First-principles data

DFT-r2SCAN gives triclinic Ti₁₀NbW₂MoN₁₄ (space group #1) an elastic shear modulus of 149 GPa and a Young's modulus (Y) of 384 GPa.

r²SCAN+rVV10 predicts that Th2IrTe (space group P63/mmc) has an elastic shear modulus of 24.8 GPa and a Young's modulus (Y) of 68.2 GPa.

DFT-r2SCAN gives cubic ordered V₃As₀.₅P₀.₅ (space group #210) an elastic shear modulus of 128 GPa and a Young's modulus (Y) of 320 GPa.

DFT-r2SCAN predicts that tetragonal Pt₂CuIn (space group #139) has an elastic shear modulus of 60.4 GPa and a Young's modulus (Y) of 164 GPa.

DFT-r2SCAN predicts that tetragonal ZrFeSi (space group #129) has an elastic shear modulus of 85 GPa and a Young's modulus (Y) of 214 GPa.

DFT-r2SCAN gives D022-ordered CrNi₃ an elastic shear modulus of 107 GPa and a Young's modulus (Y) of 271 GPa.

r²SCAN+rVV10 predicts that K2Li10Ca7B48F12 (space group P4/mmm) (no spin) has an elastic shear modulus of 60 GPa and a Young's modulus (Y) of 151 GPa.

DFT-r2SCAN gives orthorhombic Zr₆MnRu₃Ga₂O₂ (space group #44) an elastic shear modulus of 90 GPa and a Young's modulus (Y) of 230 GPa.